DFT-r2SCAN gives Li2MnSnS4 (lithium manganese tin sulfide) in Pc, no. 7 a largest sphere-integrated spin magnetisation of 4.20 μB and an energy difference E_non-AM − EAM between the most stable non-altermagnetic and altermagnetic orders of -2.8 meV per magnetic atom. r2SCAN+rVV10 gives TlUS3 (thallium uranium sulfide) in Pm-3m, no. 221 a largest sphere-integrated spin magnetisation of 1.19 μB. DFT-r2SCAN predicts that Ti3Co2Ni intermetallic in P4/mmm, no. 123 has a largest sphere-integrated spin magnetisation of 1.43 μB. DFT-r2SCAN gives Ti5AuIn2 intermetallic in I4/mmm, no. 139 a largest sphere-integrated spin magnetisation of 0.94 μB. r2SCAN+U predicts that Al3CrO6 (aluminum chromium oxide) in Pc, no. 7 has a largest sphere-integrated spin magnetisation of 2.42 μB and an energy difference E_non-AM − EAM between the most stable non-altermagnetic and altermagnetic orders of -8.6 meV per magnetic atom. DFT-r2SCAN gives NiRhIr2 intermetallic in Pmm2, no. 25 a largest sphere-integrated spin magnetisation of 0.43 μB. DFT-r2SCAN predicts that MnCu3 intermetallic in I4/mmm, no. 139 has a largest sphere-integrated spin magnetisation of 3.91 μB. DFT-r2SCAN predicts that Ba2GaGe (barium gallium germanide) in P21/m, no. 11 has a largest sphere-integrated spin magnetisation of 0.12 μB. DFT-r2SCAN predicts that Sc3CoAg intermetallic in Fmmm, no. 69 has a largest sphere-integrated spin magnetisation of 0.63 μB. r2SCAN+U predicts that Mg3Mn4O7 (magnesium manganese oxide) in Immm, no. 71 has a largest sphere-integrated spin magnetisation of 4.21 μB. DFT-r2SCAN predicts that Na2AgUS4 (sodium silver uranium sulfide) in P2/m, no. 10 has a largest sphere-integrated spin magnetisation of 1.19 μB. DFT-r2SCAN gives Sr6Fe(CN2)2N3 in P21212, no. 18 a largest sphere-integrated spin magnetisation of 2.45 μB and an energy difference E_non-AM − EAM between the most stable non-altermagnetic and altermagnetic orders of -48 meV per magnetic atom. r2SCAN+U predicts that Ba4Mn3TiO12 (barium manganese titanium oxide) in R-3m, no. 166 has a largest sphere-integrated spin magnetisation of 2.59 μB. DFT-r2SCAN gives RaEuF5 (radium europium fluoride) in C2/c, no. 15 a largest sphere-integrated spin magnetisation of 5.90 μB. DFT-r2SCAN gives V3P2 in Pnma a largest sphere-integrated spin magnetisation of 0.49 μB. r2SCAN+U+rVV10 predicts that ordered VI1.5Br1.5 in Pm, no. 6 has a largest sphere-integrated spin magnetisation of 1.85 μB and an energy difference E_non-AM − EAM between the most stable non-altermagnetic and altermagnetic orders of -1.0 meV per magnetic atom.